DFT results

[DFT (r2SCAN)] LiB5O7(OH)2 (space group P21/c): hole mass (along b) = 7.7 m_e, hole mass (at 2° from the normal to the bc plane) = 20 m_e
[DFT (r2SCAN)] La3Cu2Sn2 (space group Immm): mean Bader charge (La) = 1.39 e, mean Bader charge (Cu) = -0.66 e, mean Bader charge (Sn) = -1.41 e
[DFT (r2SCAN)] Cr3Pt5 (space group Cmmm) (remark: metallic, and in good metals electrons carry most of the heat): bulk over shear modulus = 1.92, longitudinal sound speed = 4.74 km/s, transverse sound speed = 2.63 km/s, mean sound speed = 2.93 km/s, Debye temperature = 357 K, minimum lattice thermal conductivity = 0.93 W/(m K)
[DFT (r2SCAN)] Ca5Au3 (space group I4/mcm): electrons outside the atoms per formula unit = 0.11
[r2SCAN+rVV10] Rb3ICl2 (space group P-3m1): distance to the next valence band = 0.00 eV
[r2SCAN with spin–orbit coupling] Rb3La2YO6 (space group C2/m): valence spin splitting = 0.00 meV, valence spin splitting coefficient α = 0.00 eV Å, conduction spin splitting = 0.00 meV, conduction spin splitting coefficient α = 0.00 eV Å
[r2SCAN+rVV10] Rb6OCl4 (space group R-3c): volume = 32.0 Å³/atom
[r2SCAN shifted to the HSE06 gap] K3Pu(PO4)2 (space group P21/m): onset of direct absorption at 1 per μm = 3.70 eV, calculated onset above band gap = 0.06 eV, onset of direct absorption at 10 per μm = 6.59 eV, direct absorption at 589 nm = 0.00 per μm, efficiency of an ideal solar cell 0.5 μm thick by direct absorption = 0.4 %
[r2SCAN+rVV10] RbLiHgSe2 (space group I-4m2): mean Bader charge (Rb) = 0.82 e, mean Bader charge (Li) = 0.89 e, mean Bader charge (Hg) = 0.22 e, mean Bader charge (Se) = -0.96 e
[DFT (r2SCAN)] ZnC4O4·2H2O (space group C2/c): hole mass (at 4° from the normal to the ab plane) = 4.9 m_e, hole mass (along b) = 9.8 m_e, hole mass (at 4° from a) = 11 m_e
[DFT (r2SCAN)] LaSc5Zn4 (space group P4/mmm): formation energy = -0.30 eV/atom
[DFT (r2SCAN)] Y2BiO2 (space group I4/mmm): wavelength (dip in reflectance) = 510 nm, reflectance (dip in reflectance) = 9 %